| Compound | Symmetry | System | Method | Remark | Result | observed |
|---|---|---|---|---|---|---|
| Be8S7O | Imm2 | - | SevenNet-0 (machine-learned potential) | - | highest zone-centre vibration of the computed cell 638.1 cm⁻¹; energy of mixing from BeO and BeS in the P42/mnm structure 102.0 meV/atom | - |
| BaLaSi2 | Cmcm | (100) surface, 9.1 Å film | PBEsol | - | density of states within about 0.2 eV of the Fermi level 0.794 states/eV per atom | - |
| Cu12AlSn3 | P-6m2 | - | PBEsol | - | volume 13.5 Å³ per atom | - |
| alpha-cristobalite SiO2 | P41212 | (001) surface, 7.0 Å film | r2SCAN | - | surface energy 2.22 J/m² | SiO2 (phase not stated): mean surface energy = 0.287 J/m² (surface free energy in vacuo) |
| ScInS3 | - | neutral Vac_S (next to 2 In and 1 Sc) in a sheet, simulation box of 20 atoms | HSE06 | - | theoretical widest gap near the Fermi level 2.064 eV; theoretical gap between filled and empty levels 2.064 eV | - |
| TlCNS | Pbcm | (010) surface plane, 16.7 Å thick film | TM | - | ionization energy 5.65 eV | - |
| Ta3Cr | P4/mmm | neutral Ta vacancy (13-fold site), 32-atom cell, Cr-rich | r2SCAN | - | formation energy 3.91 eV | - |
| Zn4STe3 | I-42m | - | PET-MAD-S 1.6 (machine-learned potential) | - | lowest optical phonon at the zone centre (negative if imaginary) 65.54 cm⁻¹ | - |
| Hf2VS2Se4 | Cm | - | vdW-DF2 | - | density of states within about 0.2 eV of the Fermi level 0.480 states/eV per atom; spin polarisation near the Fermi level 79.05 %; largest spin moment on one atom 1.184 μB | - |
| alpha′-Ag3In | Pm-3m | Lu_Ag, 1 out of 24 | r2SCAN | doubtful | density of states within about 0.4 eV of the Fermi level 0.319 states/eV per atom | - |
| KGa3 | F222 | Sn_Ga (4-fold site), 1 out of 18 | PET-OMat-S+D3(BJ) (machine-learned potential) | - | substitution energy 0.31 eV | - |
| Ba2In2Bi2P | C2/m | (010) surface plane, 6.5 Å thick film | HISS | - | theoretical band gap 0.00 eV | - |
| RuO3 | P6322 | (11-20) surface, 7.1 Å film | HSE06 | - | work function 7.00 eV | - |
| HfTi3Si4 | Pmc2_1 | (110) surface plane, 8.3 Å thick film | r2SCAN+rVV10 | - | work function 3.81 eV | - |
| BaSrCl4 | R-3m | (11-20) surface, 7.5 Å film | r2SCAN | - | ionization energy 6.24 eV | - |
| Ti5NbCN5 | P3m1 | neutral Vac_Ti (site 5 of 5), vs. pure elements, 48 atoms/cell | HSE06 | doubtful: it includes the strain energy of another functional's geometry | formation energy 2.98 eV | - |